Compound, Symmetry, System, Method, Result
CaCdSi, F-43m, -, r2SCAN+rVV10, magnetic moment 0.00 μB per atom
cubic Be8BC3, Pm-3m, spin-orbit: if heavy, r2SCAN with the coupling to phonons, "Sommerfeld coefficient γ in r2SCAN, with any correction for spin-orbit coupling 6.13 mJ/(mol K²)"
hexagonal W3O6(P2O7), P-62m, -, PBEsol, density 5.35 g/cm³; states at Fermi level 0.18 per eV per atom
trigonal GaSnAsO6, P312, -, r2SCAN, theoretical band gap 1.85 eV